{"formula": "(1 1 0) tetragonal NaC surface", "sg": "I4_1/acd", "case": "12.0-Å-thick slab", "xc": "PBE", "electron affinity [eV]": 1.68}